DFT results

Q: What does r²SCAN give for the titanium vanadium ruthenium boride TiV2Ru5B2 (space group P4/mbm)?
A: The ⟨q_Bader⟩(Ti) is 1.39 e, the ⟨q_Bader⟩(V) is 1.24 e, the ⟨q_Bader⟩(Ru) is -0.70 e and the ⟨q_Bader⟩(B) is -0.19 e.

Task: estimate the r²SCAN result for the hafnium iridium germanide HfIrGe (space group P-62m).
Answer: ⟨q_Bader⟩(Hf) 1.70 e, ⟨q_Bader⟩(Ir) -1.24 e and ⟨q_Bader⟩(Ge) -0.45 e

Task: estimate the r2SCAN+rVV10 result for the barium tantalum arsenide Ba3TaAs4 (space group Pnma).
Answer: ⟨q_Bader⟩(Ba) 1.33 e, ⟨q_Bader⟩(Ta) 1.29 e and ⟨q_Bader⟩(As) -1.32 e

Task: estimate the r²SCAN result for α-AgI3O8.
Answer: ⟨q_Bader⟩(Ag) 0.77 e, ⟨q_Bader⟩(I) 2.70 e and ⟨q_Bader⟩(O) -1.11 e

Task: estimate the r2SCAN+rVV10 result for La3NSe3 (space group P21/c).
Answer: ⟨q_Bader⟩(La) 1.85 e, ⟨q_Bader⟩(N) -1.64 e and ⟨q_Bader⟩(Se) -1.30 e

Q: What does r²SCAN give for the niobium nickel arsenide NbNi4As2 (space group P42/mnm)?
A: The ⟨q_Bader⟩(Nb) is 1.30 e, the ⟨q_Bader⟩(Ni) is -0.04 e and the ⟨q_Bader⟩(As) is -0.57 e.

Q: What does r²SCAN give for Y4Ti3GeO14 (space group R-3m)?
A: The ⟨q_Bader⟩(Y) is 2.26 e, the ⟨q_Bader⟩(Ti) is 2.39 e, the ⟨q_Bader⟩(Ge) is 2.55 e and the ⟨q_Bader⟩(O) is -1.34 e.

Q: What does r²SCAN give for the Sm-Ni-In compound SmNiIn (space group P-62m)?
A: The ⟨q_Bader⟩(Sm) is 1.38 e, the ⟨q_Bader⟩(Ni) is -1.02 e and the ⟨q_Bader⟩(In) is -0.36 e.

Q: What does r2SCAN+U give for the cesium barium plutonium oxide Cs4BaPu3O12 (space group R-3)?
A: The ⟨q_Bader⟩(Cs) is 0.85 e, the ⟨q_Bader⟩(Ba) is 1.64 e, the ⟨q_Bader⟩(Pu) is 2.66 e and the ⟨q_Bader⟩(O) is -1.09 e.

Q: What does r2SCAN+U give for YbFe4Cm3O12 (space group Pm)?
A: The ⟨q_Bader⟩(Yb) is 2.16 e, the ⟨q_Bader⟩(Fe) is 1.88 e, the Bader partial charge averaged over Cm sites is 2.12 e and the ⟨q_Bader⟩(O) is -1.34 e.

Q: What does r2SCAN+rVV10 give for the rubidium yttrium protactinium selenide Rb4Y3PaSe8 (space group R-3m)?
A: The ⟨q_Bader⟩(Rb) is 0.78 e, the ⟨q_Bader⟩(Y) is 1.94 e, the ⟨q_Bader⟩(Pa) is 2.00 e and the ⟨q_Bader⟩(Se) is -1.37 e.

Q: What does r2SCAN+rVV10 give for K2SnP2 (space group Ibam)?
A: The ⟨q_Bader⟩(K) is 0.79 e, the ⟨q_Bader⟩(Sn) is 0.91 e and the ⟨q_Bader⟩(P) is -1.25 e.

Task: estimate the r2SCAN+rVV10 result for the calcium gallium antimonide Ca3Ga2Sb4 (space group C2/c).
Answer: ⟨q_Bader⟩(Ca) 1.42 e, ⟨q_Bader⟩(Ga) 0.33 e and ⟨q_Bader⟩(Sb) -1.24 e

Q: What does r²SCAN give for the francium aluminum hydride Fr3AlH6 (space group Fm-3m)?
A: The ⟨q_Bader⟩(Fr) is 0.80 e, the ⟨q_Bader⟩(Al) is 2.33 e and the ⟨q_Bader⟩(H) is -0.79 e.

Task: estimate the r²SCAN result for Li8Be5(BO3)6 (space group P-1).
Answer: ⟨q_Bader⟩(Li) 0.90 e, ⟨q_Bader⟩(Be) 1.77 e, ⟨q_Bader⟩(B) 2.42 e and ⟨q_Bader⟩(O) -1.70 e

Task: estimate the r²SCAN result for Ca2Ir3Al (space group P63/mmc).
Answer: ⟨q_Bader⟩(Ca) 1.33 e, ⟨q_Bader⟩(Ir) -1.52 e and ⟨q_Bader⟩(Al) 1.90 e

Task: estimate the r2SCAN+U result for the tin molybdenum fluoride SnMoF5 (space group C2/c).
Answer: ⟨q_Bader⟩(Sn) 1.66 e, ⟨q_Bader⟩(Mo) 2.20 e and ⟨q_Bader⟩(F) -0.77 e

Q: What does r²SCAN give for YCuO3 (space group Pnma)?
A: The ⟨q_Bader⟩(Y) is 2.26 e, the ⟨q_Bader⟩(Cu) is 1.29 e and the ⟨q_Bader⟩(O) is -1.18 e.

Q: What does r2SCAN+rVV10 give for CrO3 (space group Pnma)?
A: The ⟨q_Bader⟩(Cr) is 2.21 e and the ⟨q_Bader⟩(O) is -0.74 e.

Q: What does r²SCAN give for the scandium rhodium nitride Sc3RhN (space group Cmcm)?
A: The ⟨q_Bader⟩(Sc) is 1.45 e, the ⟨q_Bader⟩(Rh) is -2.36 e and the ⟨q_Bader⟩(N) is -2.00 e.

Q: What does r²SCAN give for Zr3Ir2CuZn2Al (space group Amm2)?
A: The ⟨q_Bader⟩(Zr) is 1.66 e, the ⟨q_Bader⟩(Ir) is -2.29 e, the ⟨q_Bader⟩(Cu) is -1.36 e, the ⟨q_Bader⟩(Zn) is -0.18 e and the ⟨q_Bader⟩(Al) is 1.31 e.

Task: estimate the r²SCAN result for ScMg2Ag3 (space group P4/mmm).
Answer: ⟨q_Bader⟩(Sc) 1.55 e, ⟨q_Bader⟩(Mg) 1.54 e and ⟨q_Bader⟩(Ag) -1.54 e

Q: What does r²SCAN give for Y4BS3 (space group Cmmm)?
A: The ⟨q_Bader⟩(Y) is 1.77 e, the ⟨q_Bader⟩(B) is -2.38 e and the ⟨q_Bader⟩(S) is -1.57 e.

Q: What does r²SCAN give for the Ba-Sr-Ca compound BaSr14Ca (space group P4/mmm)?
A: The ⟨q_Bader⟩(Ba) is 0.34 e, the ⟨q_Bader⟩(Sr) is 0.08 e and the ⟨q_Bader⟩(Ca) is -1.48 e.